DFT results

Sr₂TiSnO₆ (P4/mmm, tetragonal), under 3 GPa / DFT-PBEsol / volume strain ε_V: -1.679 %
Cs₂CuAsBr₆ (P4/mmm, tetragonal), under 3 GPa / DFT-PBEsol / volume strain ε_V: -7.778 %
Ba₂BiTaO₆ (P4/mmm, tetragonal), under 4 GPa / DFT (LDA) / volume strain ε_V: -2.736 %
GeSiCSn (P3m1, trigonal), under 16 GPa / DFT-PBEsol / volume strain ε_V: -12.87 %
Ba₃Sn₂Te₇ (I4/mmm, tetragonal), under 0.5 GPa / DFT-PBEsol / volume strain ε_V: -1.461 %
Sn5C4Ge (R3m), at 10 GPa / DFT-PBEsol / volume strain ε_V: -8.791 %
Sr2ZrTiO6 (P4/mmm), at 1.5 GPa / DFT-PBE / volume strain ε_V: -0.914 %
Rb₂CuSbCl₆ (P3̄m1, trigonal), under 3 GPa / DFT-PBEsol / volume strain ε_V: -11.12 %